First-principles data

formula; space group; system; theory; remark; result
tetragonal BiNiPd6; P4/mmm; -1% [001] uniaxial strain; LDA; -; "density of states within about 0.2 eV of the Fermi level 1.420 states/eV per atom; spin polarisation near the Fermi level -32.13 %; largest spin moment on one atom 0.482 μB; magnetocrystalline anisotropy (positive for an easy axis) -0.042 meV/atom; magnetocrystalline anisotropy per volume (positive for an easy axis) -0.455 MJ/m³; orbital moment of the most magnetic element 0.064 μB"
monoclinic Ge2Si3Ti5; P2/m; -; WC; -; density of states within about 0.2 eV of the Fermi level 0.557 states/eV per atom
monoclinic Fe5Pt; C2/m; spin-paired calculation; HSE06; -; "density of states within about 0.2 eV of the Fermi level 0.590 states/eV per atom; energy relative to the ferromagnetic start 2205 meV per Fe atom"
tetragonal Al2Ni3; P4/mbm; under 6 GPa; r²SCAN; -; density of states within about 0.2 eV of the Fermi level 0.524 states/eV per atom
tetragonal Ag6CaGa2; P4/mmm; -; r²SCAN-L; doubtful: the k-mesh, or the interpolation on it, may be too coarse; density of states within about 0.2 eV of the Fermi level 0.300 states/eV per atom
cubic C2Co6GaMg; Fm-3m; -3% [111] uniaxial strain; PBEsol; -; "density of states within about 0.2 eV of the Fermi level 0.734 states/eV per atom; spin polarisation near the Fermi level -25.99 %; largest spin moment on one atom 0.169 μB; energy relative to the unstrained cell 7.739 meV/atom; uniaxial stress, positive in tension -7.996 GPa"
tetragonal FeGaY; P4/nmm; biaxially strained by +1% in the (110) plane; PBEsol; -; "density of states within about 0.2 eV of the Fermi level 0.815 states/eV per atom; energy relative to the unstrained cell 1.849 meV/atom; mean in-plane stress, positive in tension 1.771 GPa"
tetragonal Ag7Cu; P4/mmm; -; vdW-DF3-opt2; -; density of states within about 0.2 eV of the Fermi level 0.277 states/eV per atom
orthorhombic AlCo5; Amm2; ferromagnetic configuration; r²SCAN; -; "density of states within about 0.2 eV of the Fermi level 0.804 states/eV per atom; spin polarisation near the Fermi level -65.90 %; largest spin moment on one atom 1.833 μB"
rocksalt NZr; -; +2.25% shear deformation between [001] and [110]; SCAN; -; "density of states within about 0.2 eV of the Fermi level 0.318 states/eV per atom; mean Fermi velocity 10.44 10⁵ m/s; energy relative to the unstrained cell 2.301 meV/atom; shear stress 2.767 GPa"
orthorhombic Mn2U; Imma; -; PBEsol+SOC; -; density of states within about 0.2 eV of the Fermi level 1.623 states/eV per atom
AlYCu2; Fm-3m; -; r²SCAN; -; "density of states within about 0.2 eV of the Fermi level 0.351 states/eV per atom; mean Fermi velocity 6.605 10⁵ m/s; shear modulus (Hill average) 28.67 GPa; Young's modulus (Hill average) 78.57 GPa; elastic constant C11 152.8 GPa; elastic constant C12 75.08 GPa"